Calculated properties

HSE06 on r2SCAN geometries predicts that an H atom (neighbours Zn at 1.63 Å (which has 3 O), Zn at 2.13 Å (4 O), In at 2.21 Å (4 O); nearest O at 2.75 and 3.02 Å) at an O vacancy holding two H (charge +2; as one H on metal and a hydroxyl; the missing O was bonded to 2 In and 2 Zn; nearest metals Zn at 1.9 Å, Zn at 2.0 Å, In at 2.3 Å, In at 2.7 Å and Ga at 3.5 Å) in low-density amorphous structure of InGaZnO$_4$ at 5.24 grams per cubic centimetre (remark: such values missed their lab check, which had only other elements; a learned potential made the glass) has a ²H quadrupolar coupling constant (C_Q) of 0.057 MHz and a quadrupolar asymmetry of 0.35.